Within DFT-r2SCAN, Rb2KPuO5 (Immm) is found to have an average electron effective mass of 5.50 m_e.
Within DFT-r2SCAN, Ru2CoV3 (P4/mmm, No. 123) is found to have an absorption cross section per unit volume of a small sphere in water from 400 to 700 nm of 6.5 μm²/μm³ and an absorption cross section per unit volume of a small sphere in water from 700 to 1350 nm of 3.1 μm²/μm³.